First-principles data

Task: estimate the GGA-PBEsol result for Co₃GeNiSi (Pmn2₁) (remark: without LO-TO splitting).
Answer: highest-frequency Γ mode without LO–TO splitting 399 cm-1

Task: estimate the GGA-PBEsol result for Mg₂RhSi (P6₃/mmc) (remark: without LO-TO splitting).
Answer: highest-frequency Γ mode without LO–TO splitting 365 cm-1

Q: What does GGA-PBEsol give for MgNbTi₂ (P4/mmm) (remark: without LO-TO splitting)?
A: The highest-frequency Γ mode without LO–TO splitting is 279 cm-1.

Task: estimate the EAM (force field) result for Al₃CoNi₃ (Imm2) (remark: doubtful: it relaxed to a cell whose proportions differ from the given one's by over 8%; without LO-TO splitting).
Answer: highest-frequency Γ mode without LO–TO splitting 308 cm-1